{"formula": "tetragonal cerium cobalt antimonide (CeCoSb2)", "sg": "P4/nmm, No. 129", "xc": "PBEsol", "atomic volume [Å³ per atom]": 22}
{"formula": "monoclinic SnGe3SeSTe2", "sg": "Pm, No. 6", "xc": "PBEsol", "atomic volume [Å³ per atom]": 25}
{"formula": "Zn3SiGe2C3S3", "sg": "P31m", "xc": "PBEsol", "atomic volume [Å³ per atom]": 15}
{"formula": "cubic strontium iron ruthenium oxide (Sr2FeRuO6)", "sg": "Fm-3m, No. 225", "xc": "HISS", "atomic volume [Å³ per atom]": 12}
{"formula": "rhombohedral titanium carbide (Ti4C)", "sg": "R-3m, No. 166", "xc": "r2SCAN", "atomic volume [Å³ per atom]": 15}
{"formula": "orthorhombic BiSc8SbTe6", "sg": "Fmm2, No. 42", "xc": "HSE06", "atomic volume [Å³ per atom]": 26}
{"formula": "monoclinic hafnium tantalum molybdenum carbide (HfTa2MoC4)", "sg": "C2/m, No. 12", "xc": "r2SCAN", "atomic volume [Å³ per atom]": 11}
{"formula": "GdB2", "sg": "P6/mmm", "xc": "PET-OMat-S (machine-learned potential)", "atomic volume [Å³ per atom]": 12}
{"formula": "monoclinic Ti-Ag-Cu-Al compound TiAg2Cu3Al4", "sg": "Cm, No. 8", "xc": "PET-OMat-S (machine-learned potential)", "atomic volume [Å³ per atom]": 16}
{"formula": "cubic beryllium zinc sulfide (BeZn3S4)", "sg": "P-43m, No. 215", "xc": "SCAN+rVV10", "atomic volume [Å³ per atom]": 18}
{"formula": "SnGe2C4Si", "sg": "I-4", "xc": "r2SCAN+D3(BJ)", "atomic volume [Å³ per atom]": 12}
{"formula": "orthorhombic V-Cr-Fe compound VCr3Fe10", "sg": "Amm2, No. 38", "xc": "MACE-MPA-0 (machine-learned potential)", "atomic volume [Å³ per atom]": 12}